Simulation summary

Within r²SCAN + spin-orbit coupling, holes in PON (space group I2₁2₁2₁, No. 24) is found to have a peak relaxation-time-normalized power factor at room temperature of 5.9 ×10¹⁰ W/(m K² s), a peak relaxation-time-normalized power factor at 600 K of 16 ×10¹⁰ W/(m K² s) and a peak relaxation-time-normalized power factor at 900 K of 26 ×10¹⁰ W/(m K² s).
Conduction-band electrons in Ag₆SiO₈S (space group I4₁/amd, No. 141) was studied in HSE06 + spin-orbit coupling, where its peak relaxation-time-normalized power factor at room temperature equals 3.4 ×10¹⁰ W/(m K² s), its peak relaxation-time-normalized power factor at 600 K equals 8.9 ×10¹⁰ W/(m K² s) and its peak relaxation-time-normalized power factor at 900 K equals 16 ×10¹⁰ W/(m K² s).